DFT results

Q: What does GGA-PBEsol give for PdRuF6 in P-3?
A: The mass density is 5.288 g cm⁻³, the mean distance to the closest neighbouring atom is 1.969 Å, the cell parameter a is 4.993 Å and the length of lattice vector c is 14.03 Å.

Q: What does r2SCAN meta-GGA give for L12 VRh3 (+1.6% (001) biaxial strain)?
A: The mass density is 10.88 g cm⁻³, the mean distance to the closest neighbouring atom is 2.675 Å, the shortest V nearest-neighbour distance is 2.675 Å, the distance from vanadium to the furthest atom in its first coordination sphere is 2.715 Å and the strain perpendicular to the (001) plane is -1.418 %.

Q: What does HSE06 hybrid DFT give for Ba2HgMoO6 in Fm-3m?
A: The mass density is 7.403 g cm⁻³, the mean distance to the closest neighbouring atom is 2.159 Å, the cell parameter a is 8.428 Å and the mean distance between the mercury site and the 6 closest atoms is 2.313 Å.

Q: What does r2SCAN meta-GGA give for YRu2P2 in P4/nmm?
A: The mass density is 7.416 g cm⁻³, the mean distance to the closest neighbouring atom is 2.484 Å, the cell parameter a is 4.138 Å, the length of lattice vector c is 9.233 Å and the first-shell ⟨d⟩ at the Ru site is 2.359 Å.

Task: estimate the GGA-PBEsol result for Pu4SeS3 in Pm-3m (+1.6% biaxial strain in the (001) plane).
Answer: mass density 10.68 g cm⁻³, mean distance to the closest neighbouring atom 2.787 Å, shortest Pu nearest-neighbour distance 2.787 Å, distance from plutonium to the furthest atom in its first coordination sphere 2.834 Å and strain perpendicular to the (001) plane -0.083 %

Q: What does r2SCAN meta-GGA give for CdGaPSe in R3m?
A: The mass density is 5.051 g cm⁻³, the mean distance to the closest neighbouring atom is 2.450 Å, the cell parameter a is 4.012 Å, the length of lattice vector c is 20.66 Å and the mean distance between the phosphorus site and the 4 closest atoms is 2.442 Å.

Task: estimate the rev-vdW-DF2 result for Mo2VSe6 in C2/m.
Answer: mass density 6.375 g cm⁻³, mean distance to the closest neighbouring atom 2.495 Å, cell parameter a 16.26 Å, unit cell dimension b 3.293 Å, length of lattice vector c 7.525 Å and lattice angle β of the conventional cell 112.1 degrees

Task: estimate the r2SCAN meta-GGA result for AuCo5Sn6 in P-3m1.
Answer: mass density 9.262 g cm⁻³, mean distance to the closest neighbouring atom 2.521 Å, cell parameter a 4.093 Å, length of lattice vector c 14.88 Å and mean distance between the cobalt site and the 8 closest atoms 2.588 Å

Q: What does r2SCAN meta-GGA give for ordered CaAl1.5Ga2.5 in Amm2?
A: The mass density is 4.142 g cm⁻³, the mean distance to the closest neighbouring atom is 2.705 Å, the cell parameter a is 6.172 Å, the unit cell dimension b is 6.171 Å and the length of lattice vector c is 10.73 Å.

Task: estimate the r²SCAN+D3(BJ) result for V2MoSe6 in P1 (P1 configuration).
Answer: mass density 6.072 g cm⁻³, mean distance to the closest neighbouring atom 2.410 Å, cell parameter a 6.646 Å, unit cell dimension b 7.496 Å and length of lattice vector c 8.105 Å

Q: What does GGA-PBEsol give for Cu2MnTiS4 in Fmm2?
A: The mass density is 4.032 g cm⁻³, the mean distance to the closest neighbouring atom is 2.277 Å, the cell parameter a is 7.506 Å, the unit cell dimension b is 7.511 Å, the length of lattice vector c is 10.46 Å and the mean distance between the titanium site and the 4 closest atoms is 2.287 Å.

Q: What does r2SCAN meta-GGA give for L12 Pt3In in Pm-3m (-1.6% uniaxial strain along [110])?
A: The mass density is 18.00 g cm⁻³, the mean distance to the closest neighbouring atom is 2.796 Å, the shortest Pt nearest-neighbour distance is 2.796 Å, the distance from platinum to the furthest atom in its first coordination sphere is 2.851 Å and the mean ε_trans is 0.556 %.
Measurements on unstrained Pt3In (yixunite, Pm-3m) find a density of 18.33 g/cm³.

Task: estimate the r2SCAN meta-GGA result for NbCo4Al3 in P4/mmm.
Answer: mass density 7.145 g cm⁻³, mean distance to the closest neighbouring atom 2.460 Å, cell parameter a 2.787 Å, length of lattice vector c 12.26 Å and mean distance between the niobium site and the 8 closest atoms 2.684 Å

Task: estimate the HSE06+D3 result for ordered In0.5Ga0.5Te0.5S0.5 in R3m (ordered Cm structure with 100% unlike-atom pairs).
Answer: mass density 4.930 g cm⁻³, mean distance to the closest neighbouring atom 2.543 Å, cell parameter a 7.963 Å and length of lattice vector c 25.33 Å

Task: estimate the r²SCAN+rVV10 result for rhenium hexachloride in P-31m.
Answer: mass density 4.010 g cm⁻³, mean distance to the closest neighbouring atom 2.284 Å, cell parameter a 5.923 Å, length of lattice vector c 5.437 Å and mean distance between the rhenium site and the 6 closest atoms 2.284 Å

Q: What does r2SCAN meta-GGA give for InAl2N2As in P3m1?
A: The mass density is 4.747 g cm⁻³, the mean distance to the closest neighbouring atom is 2.065 Å, the cell parameter a is 3.515 Å, the length of lattice vector c is 8.884 Å and the mean distance between the arsenic site and the 4 closest atoms is 2.354 Å.